Crystal  Symmetry  Functional  Modulus of rigidity [GPa]  Young modulus [GPa]
Nb2Co3Sn2  R3m  r2SCAN meta-GGA  80  209
Ta5AlSb2  No. 140  r2SCAN+rVV10  103  263
Ti2GeO6  No. 60  r2SCAN meta-GGA  110  286
CaCdS2  No. 156  r2SCAN meta-GGA  16  44